Calculated properties

Compound; Symmetry; Case; Theory; Remark; Result
BN; F-43m; Co on B's site, charge +1, spin 1/2, about Cs symmetry, nucleus: N with 3 B at 1.52 to 1.57 Å and 1 Co at 1.74 Å, 1.74 Å from the atom with the most spin; DD-PBE0 on HSE06 geometries; -; "isotropic hyperfine parameter A_iso of ¹⁴N 8.45 MHz; ¹⁴N anisotropic hyperfine constant b (A∥ = a + 2b) 6.91 MHz; ¹⁴N NQCC -0.76 MHz; Voronoi spin population of the atom 0.093 electrons"
wurtzite GaN; -; defect pair of a B atom occupying a Ga lattice site and F in an interstitial position, charge 0, spin 1/2, about Cs symmetry, nucleus: N with 4 Ga at 1.90 to 1.96 Å, 2.63 Å from the atom with the most spin, mean of 2 alike; r2SCAN on HSE06 geometries; in a test radical the isotropic part was over 25% off the all-electron value; "isotropic hyperfine parameter A_iso of ¹⁴N 7.95 MHz; ¹⁴N anisotropic hyperfine constant b (A∥ = a + 2b) 1.93 MHz"
wurtzite AlN; -; defect pair of a Zn atom occupying an Al lattice site and a Zn atom occupying an Al lattice site, charge +1, spin 3/2, about Cs symmetry, nucleus: N with 2 Al at 1.86 to 1.92 Å and 2 Zn at 1.99 Å, 3.27 Å from the atom with the most spin; PBEsol on HSE06 geometries; -; "isotropic hyperfine parameter A_iso of ¹⁴N 3.30 MHz; ¹⁴N anisotropic hyperfine constant b (A∥ = a + 2b) 4.79 MHz; ¹⁴N NQCC 2.95 MHz; Voronoi spin population of the atom 0.432 electrons"
3C-GaP; -; defect pair of a N atom occupying a P lattice site and a Ga vacancy defect, charge -1, spin 1, about C3v symmetry, nucleus: N with 3 Ga at 1.91 Å, part of the defect, 4.12 Å from the atom with the most spin; HSE06 hybrid DFT; -; "isotropic hyperfine parameter A_iso of ¹⁴N -0.39 MHz; ¹⁴N anisotropic hyperfine constant b (A∥ = a + 2b) -0.01 MHz; ¹⁴N NQCC -3.39 MHz; asymmetry of the EFG tensor 0.00; Voronoi spin population of the atom 0.004 electrons; spin-up minus spin-down p occupation in the atom's PAW sphere 0.002 electrons"